Calculated properties

With HSE06 on r2SCAN geometries, we obtain for an In atom (neighbours O at 2.07, 2.07, 2.16, 2.22 and 2.35 Å; nearest metal Zn at 3.16 Å; 4.99 Å from the defect) at an O vacancy (charge +1; the missing O was bonded to 2 In and 2 Zn; nearest metals Zn at 1.8 Å, In at 2.1 Å, Zn at 2.2 Å, In at 2.9 Å and Zn at 3.0 Å) in a-In-Zn-O (cation ratio In:Zn = 1:3) (remark: a learned potential made the glass; it may ionize in a larger cell; this form is never the stable one in HSE06) a site-projected s spin magnetisation (PAW sphere) of 0.002 electrons, a spin-up minus spin-down p occupancy of the atom's PAW sphere of 0.002 electrons and a d-projected spin population within the atomic PAW sphere of 0.001 electrons.
With DD-RSH-CAM, we obtain for the H<sub>Sb</sub> defect in zinc-blende GaSb (remark: an unsure finite-size correction; spin-orbit coupling matters here, and is left out) a (0/-2) level relative to the valence band maximum of 0.39 eV and a (0/-2) level's depth below the conduction band minimum of 0.62 eV.
Calculations on the gas-phase reaction SbH3 + H2O → SbH2(OH) + H2 with transition-state theory on ωB97M-V//PBE0-D3(BJ) (remark: not checked against measurements; the barrier from the reactants' complex may be much higher) yield a log10 of the reaction frequency per molecule (s⁻¹) in 100 Pa of co-reactant at 200 °C of -15.8, a log10 of the reaction frequency per molecule (s⁻¹) in 100 Pa of co-reactant at 300 °C of -12.4 and a log10 of the reaction frequency per molecule (s⁻¹) in 100 Pa of co-reactant at 400 °C of -10.0.
Calculations on the Mo(110) surface step *Mo(acac)2 + *H → *Mo(acac) + *Hacac (Hacac: acetylacetone (enol), acac: acetylacetonate) with rev-vdW-DF2 (remark: this method missed its lab check; a lower path, on which other bonds change too, may exist; only an estimate, as no saddle converged) yield a ΔE‡ from the separately adsorbed reactants of 3.10 eV.
Calculations on a single W adatom at a close-packed step of Cu(100) with transition-state theory on RPBE with r2SCAN+rVV10's prefactor (remark: the same calculation in r2SCAN+rVV10 missed its lab check on barriers; the adatom is metastable, as it's lower once it enters or rearranges the surface; functionals disagree on its spin; the prefactor is assumed, and may be tenfold off) yield a rate constant k(25 °C) per path for descent of the step by the exchange mechanism of 2.7e+07 s⁻¹, a rate constant k(100 °C) per path for descent of the step by the exchange mechanism of 2.6e+08 s⁻¹, a rate constant k(250 °C) per path for descent of the step by the exchange mechanism of 3.5e+09 s⁻¹ and a rate constant k(400 °C) per path for descent of the step by the exchange mechanism of 1.5e+10 s⁻¹.
With LAK on r2SCAN geometries, we obtain for an O atom (bonded to 1 In and 3 Zn at 1.95 to 2.20 Å) in amorphous oxide with a metal composition of In:Ga:Zn = 5:1:6 (quenched structure 4, no defects) (remark: such values missed their lab check; a learned potential made the glass) a ¹⁷O quadrupole coupling C_Q (eQV_zz/h) of 3.71 MHz.
With ωB97M-V//r2SCAN+rVV10 with a CCSD(T) cluster correction, we obtain for the reaction O-H* + SiMe3(NMe2) → O-SiMe3* + HNMe2 (first ligand exchange) on Si(111), with one OH on each top Si atom (1.15 nm² cell) (remark: r2SCAN+rVV10 missed its lab check on barriers) an activation energy with respect to the adsorbed reactant of 0.46 eV, a transition-state energy relative to the separated reactants of -0.26 eV, a reverse barrier height with respect to the products in their adsorbed state of 1.06 eV and an overall kinetic barrier for reaction and desorption (largest cumulative climb between any state and a later one) of 0.46 eV.
With LDA on r2SCAN+rVV10 geometries, we obtain for Sc substituting for Ga paired with O substituting for N at the 180° domain wall on (21-30) in wurtzite GaN (IDB*-type boundary kinked every 2½ cells, advancing by displacement of its kinks, defect in the +1 charge state occupying (0.333, 0.667, 0) and (-0.333, 0.333, 0) of the non-polar parent structure's cell, 87 Å² of wall per defect) (remark: not checked against measurements) a domain-wall motion barrier without the defect, for the same wall area of 1.146 eV.
With CCSD(T)//ωB97X-D3(BJ), we obtain for the dissociation of an isolated RhF<sub>2</sub>(NH<sub>2</sub>) molecule into RhF(NH<sub>2</sub>) and F⁻ upon capture of a free electron (remark: not checked against measurements; a ground state's spin is unsure) a thermochemical reaction threshold ΔE(0 K) of 0.17 eV.
Calculations on ZrO<sub>2</sub> in the antipolar orthorhombic phase, space group Pbca (No. 61) (coherent with the (111) plane of the polar phase at 0% biaxial strain, in its own most stable orientation) with DFT (PBEsol) (remark: not checked against measurements) yield a shortest lattice parameter of the pseudocubic cell of 5.032 Å, a second-longest pseudocubic lattice parameter of 5.072 Å and a longest pseudocubic lattice constant of 5.252 Å.
Calculations on the formation of RhCl* and PF<sub>3</sub>* from RhCl(PF<sub>3</sub>)* on rhodium (111) precovered with CO at an areal density of 4.0 × 10¹⁴ cm⁻² (periodic surface cell of 1.01 square nanometres) with RPBE//rev-vdW-DF2 yield a barrier height from the adsorbed reactant to the transition state of 0.73 eV, an E<sub>a</sub> of the reverse step, with the products adsorbed apart as the reference of 0.81 eV and a change in transition-state energy from the clean surface, with both energies relative to the gas of 0.62 eV.
With HSE06 (partly with r2SCAN force constants) + T-matrix and Boltzmann transport, we obtain for Sc on Ga's site in beta-Ga2O3 (C2/m) (octahedral Ga site, neutral, 1e20 defects/cm³, averaged over directions) (remark: the same calculation in r2SCAN missed its lab check; probably a little high, from the phonon mesh) a reduction in lattice thermal conductivity at 300 K of 2.5 % and an increase in thermal resistivity at 300 K of 1.6 m K/kW.
Calculations on gaseous Zr(SH)2⁺ (doublet, cation of: bis(sulfanyl)zirconium) with ωB97X-D3(BJ) yield a net Hirshfeld charge on the Zr atom of 0.91 e, a least positive Hirshfeld charge on one sulfanyl ligand of 0.03 e, a most positive Hirshfeld charge on one sulfanyl ligand of 0.06 e, a Zr Hirshfeld spin population of 0.96, a lowest Hirshfeld spin population on one sulfanyl ligand of 0.00 and a highest Hirshfeld spin population on one sulfanyl ligand of 0.04.
Calculations on solid Cu(C4H2Cl6N3)2 (C4H2Cl6N3 has SMILES N=C(N=C([NH-])C(Cl)(Cl)Cl)C(Cl)(Cl)Cl) (molecular solid crystallizing in P-1, primitive cell containing 1 formula unit) with rev-vdW-DF2 (remark: this method missed its lab check on differences between like compounds) yield a ΔZPE of sublimation of -2.0 kJ mol⁻¹.
With optB88-vdW//rev-vdW-DF2, we obtain for the reaction C2H2* → 2 CH* on Ru(0001) precovered with 3.9 O per nm² (1.02 nm² cell) (remark: the same calculation in rev-vdW-DF2 missed its lab check on clean surfaces' barriers) a barrier height from the adsorbed reactant to the transition state of 0.87 eV, an E<sub>a</sub> of the reverse step, with the products adsorbed apart as the reference of 0.86 eV and a change in transition-state energy from the clean surface, with both energies relative to the gas of 0.62 eV.
Calculations on an O atom (bonded to 1 In, 1 Ga and 1 Zn; 2.86 Å from the defect) at an O vacancy holding one H (charge -1; as H on metal; the missing O was bonded to 1 In and 2 Ga; nearest metals Ga at 1.6 Å, In at 2.1 Å, Ga at 2.5 Å, Zn at 3.4 Å and In at 3.5 Å) in a-InGaZnO<sub>4</sub> at a low density of 5.53 g/cm³ with DFT (r2SCAN) (remark: not checked against measurements; a learned potential made the glass; metals trap two of the electrons, and in HSE06 such forms are almost never as stable as charge +1; includes a lasting rearrangement of the glass; without the cell's charged background, about 0.2 eV higher per unit of positive charge; with the core hole its sign may differ) yield an O 1s BE shift (initial state only) vs. mean O BE of the defect-free film of -0.20 eV and an initial-state O 1s core-level shift (CLS) from the same atom's binding energy in the pristine structure of -0.05 eV.
With r2SCAN+rVV10, we obtain for the etch step (*O)3GeF + HCl(g) → (*O)2GeClF + *OH (HCl breaking the Ge-O back bond; Ge in place of the reacting Si atom) on α-cristobalite SiO<sub>2</sub>(101) slab terminated by 4.9 single Si–OH groups per nm² of surface (lateral cell size: 1.63 nm²) a zero-point vibrational energy (ZPVE) correction to the barrier height from the adsorbed state of 0.01 eV, a zero-point energy correction to the TS energy with respect to the isolated reactants of 0.06 eV, a ZPE correction to the reactant adsorption energy of 0.04 eV and a ΔZPE of reaction, from isolated reactants to product of 0.13 eV.
With r2SCAN+rVV10, we obtain for Al/Nb co-doped orthorhombic Pbcn HfO<sub>2</sub> with 3.12% Al and 3.12% Nb on the cation sites (fully relaxed, single Hf<sub>30</sub>AlNbO<sub>64</sub> SQS) (remark: not checked against measurements) an energy referenced to the polar Pca21 structure of 41.9 meV per formula unit.
Calculations on interstitial O in amorphous In-Zn-O with an In/Zn atomic ratio of 1/1 (at a site where it rests at charge 0 as a peroxide ion, with O bonded to Zn at 1.94 Å, In at 2.22 Å, Zn at 2.38 Å, and O bonded to Zn at 1.95 Å, In at 2.28 Å, Zn at 2.47 Å) with hybrid DFT (HSE06) (remark: a learned potential made the glass; not checked against measurements, and a related check on crystals missed; a single hole may be bound too weakly; one site in one model) yield a (0/-1) level's depth below the conduction band minimum of 0.00 eV, a (-1/-2) level's depth below the conduction band minimum of 1.01 eV, a (0/-1) level relative to the valence band maximum of 2.00 eV and a (-1/-2) level relative to the valence band maximum of 0.99 eV.
Calculations on an isolated pair of neutral Nb and Os atoms (lowest electronic state found, classical scattering by the repulsive part of the potential, by centre-of-mass energy) with scalar-relativistic LDA (remark: not checked against measurements) yield a transport cross section at 100 eV of 4.63 Å², a transport cross section at 300 eV of 3.21 Å², a transport cross section at 1000 eV of 1.93 Å² and a transport cross section at 3000 eV of 1.08 Å².
With PBEsol on rescaled r2SCAN geometries, we obtain for a freestanding 1.1 nm thick membrane with (100) surface orientation, made of cubic CoSi (P2<sub>1</sub>3) (20-atomic-layer slab, both sides Co/Si-terminated and cleaved 0.87 Å above the next Co/Si plane, top side covered by an ordered H overlayer (5.2 atoms nm⁻²), at 300 K, current parallel to the less conductive in-plane <100> axis) (remark: not checked against measurements; functionals differ widely on its moments) a conductance per unit width in the ballistic limit (Fermi energy shifted by -0.2 eV) of 3.81 G₀/nm, a conductance per unit width in the ballistic limit (Fermi energy shifted by -0.1 eV) of 2.82 G₀/nm, a conductance per unit width in the ballistic limit (Fermi energy shifted by +0.1 eV) of 3.46 G₀/nm and a conductance per unit width in the ballistic limit (Fermi energy shifted by +0.2 eV) of 2.91 G₀/nm.
With ωB97M-V/SMD//B3LYP-D4, we obtain for the third transition state for Si–N bond breaking in silicon nitride wet etching by aqueous HF<sub>2</sub>⁻ (cluster model Si(OH)<sub>2</sub>F-NHSiH<sub>3</sub>) (3 further explicit waters, etchant at 1 mol/L, associative path; at this point: Si-N breaks) a Wiberg bond order between the central Si and the leaving N of 0.22, a q<sub>IAO</sub>(central Si) of 1.98 e and a leaving-nitrogen IAO charge of -0.98 e.
With scalar-relativistic r2SCAN, we obtain for an isolated pair of neutral He and Hf atoms (lowest electronic state found, classical scattering by the repulsive part of the potential, Hf striking He at rest, by laboratory energy) (remark: not checked against measurements) a stopping cross section due to elastic nuclear collisions at 4559 eV of 337 eV Å², a stopping cross section due to elastic nuclear collisions at 13678 eV of 521 eV Å², a stopping cross section due to elastic nuclear collisions at 45593 eV of 745 eV Å² and a stopping cross section due to elastic nuclear collisions at 136780 eV of 903 eV Å².
With PBE0-D3(BJ)/SMD//B3LYP-D4, we obtain for the aqueous cleavage of the In-O bond of In(OH)2(H2O)-OSn(OH)3 (a cluster model of an oxide of In, Ga, Zn or Sn, such as IGZO or ITO) by OH⁻ (explicit solvation by 3 extra waters, 1 molar etchant, hydrolytic mechanism) (remark: this method missed its lab check; includes the metal's uptake of water; the metal may hold too few waters; forms with a further bridge, which can be much lower, were left out) a relative Gibbs energy of the pre-reactive complex (25 °C, separated reactants as zero) of -106.1 kJ mol⁻¹, a ΔG‡ (In–O cleavage, 25 °C, vs. separated reactants) of -70.1 kJ mol⁻¹ and a Gibbs free energy of the product complex relative to the separated reactants at 25 °C of -81.7 kJ mol⁻¹.
With harmonic transition-state theory on RPBE//rev-vdW-DF2, we obtain for the reaction Ta(N(CH3)2)2(NH2)* → Ta(N(CH3)2)2* + NH2* on N-terminated ε-TaN(10-11) a log10(k<sub>f</sub>/s⁻¹) at 200 °C of 6.2, a log10(k<sub>f</sub>/s⁻¹) at 300 °C of 7.4, a log10(k<sub>f</sub>/s⁻¹) at 400 °C of 8.3 and a log10 of the reverse reaction rate per site in s⁻¹ at unit coverages and 300 °C of 3.0.
With HSE06-D3(BJ)//r2SCAN+rVV10 with a ωB97M-V cluster correction, we obtain for the etch step (*Ge)2GeF2 + H2O(g) → (*Ge)GeF2(OH) + *GeH (H2O breaking the Ge-Ge back bond; once the site has reacted with 1 HF) on Ge(100)-(2×1), with one H on each dimer atom (1.28 nm² cell) (remark: r2SCAN+rVV10 missed its lab check on barriers) a reaction barrier measured from the adsorbed initial state of 1.77 eV, a transition-state energy relative to the separated reactants of 1.43 eV, a reverse activation energy of 1.23 eV and a largest energy rise from any state to a later one on the reaction profile (overall barrier) of 1.77 eV.
Calculations on the gas-phase reaction TaCl4(NHMe) → TaHCl4 + HN=CH2 with r2SCAN-D4//PBE0-D3(BJ) (remark: not checked against measurements; the saddle lies below the separated products) yield an enthalpy of activation at 298 K (one step) of 184.9 kJ mol⁻¹.
Calculations on tricarbonyl(1,3-cyclohexadiene)ruthenium adsorbed on a full inhibitor layer of butylphosphonic acid (bound by BuPO3H2 → PC4H10O3* + ½ H2; 5.6 per nm²), less one molecule per cell, on bare (100) face of TiN (1.78 nm² periodic slab model) with optB88-vdW//r2SCAN+rVV10 (remark: not checked against measurements) yield an adsorption energy of the intact molecule, negative when bound of -0.76 eV.
With r2SCAN+rVV10, we obtain for a 3-layer stack of InSe in AbbA BccB CbbC stacking (stacking order: bottom → top, anions: uppercase) (remark: not checked against measurements) a VBM energy at 0.15 of the way from Γ to K, with the vacuum level above the slab set to zero of -5.810 eV, a contribution of layer 1 from the bottom to the valence band maximum of 27 %, a contribution of layer 2 from the bottom to the valence band maximum of 49 %, a contribution of layer 3 from the bottom to the valence band maximum of 24 %, an energy of the conduction band bottom at the zone centre with the top-side vacuum level set to zero of -4.502 eV and a CBM weight on layer 1 from the bottom of 29 %.
Calculations on a Ga atom (bonded to 4 O at 1.78 to 1.87 Å) in amorphous oxide with a metal composition of In:Ga:Zn = 2:3:1 (quenched structure 1, no defects) with LAK on r2SCAN geometries (remark: such values missed their lab check; a learned potential made the glass) yield a quadrupole interaction constant C_Q of the ⁷¹Ga nucleus of -18.6 MHz.
Calculations on the Ag<sub>Si</sub> defect in orthorhombic Si<sub>2</sub>ON<sub>2</sub> (Cmc2<sub>1</sub>) with DD-RSH-CAM (remark: the carriers may be the host's own; a charge may not be stable) yield a lowest stable charge state of -5 e.
Calculations on [Cu(C<sub>2</sub>H<sub>7</sub>NO)(H<sub>2</sub>O)<sub>4</sub>]²⁺ + C<sub>2</sub>H<sub>7</sub>NO = [Cu(C<sub>2</sub>H<sub>7</sub>NO)<sub>2</sub>(H<sub>2</sub>O)<sub>2</sub>]²⁺ + 2 H<sub>2</sub>O (aqueous) (ligand, in any protonation state: ethanolamine) with PBE0-D3(BJ)/SMD//B3LYP-D4 with 12 explicit outer waters (remark: the same calculation in ωB97M-V/SMD missed its lab check; the method's mean absolute error on like measurements is 2.2 log units) yield a log10 of the stability constant at 25 °C of 6.6.